Computed values

According to DFT (r2SCAN), FeNi₂Ge₃ (space group Pnma, No. 62) has a magnetic moment per atom of 0.00 μB/atom. According to DFT (r2SCAN), BaCo₈RuSi₄ (space group I4/mcm, No. 140) (remark: the magnetic order is undecided) has a magnetic moment per atom of 0.60 μB/atom. According to HSEsol, BaAuP (space group P6₃/mmc, No. 194) has a magnetic moment per atom of 0.00 μB/atom. At the DFT (r2SCAN) level, LaPtNbO6 (space group P21/c) shows a magnetic moment per atom of 0.00 μB/atom.